First-principles data

crystal & system & theory & remark & solute segregation energy to the energetically preferred site from a substitutional site in bulk CoSi (negative if bound) [eV] \\
\hline
P substituting for Co at the coincidence interface of B20 CoSi(001) with Ta-terminated WC-type TaN(0001) & one solute atom per 1.54 nm², matched at 8:21 surface cells, rotated by 0°, TaN strained by -0.5% and -1.5% & RPBE & not checked against measurements; an idealized interface, with no sites tried inside the TaN; a lower, rearranged form isn't counted; the interface was relaxed in a higher electronic state; the solute relaxes over 1 Å off that site & -2.54 \\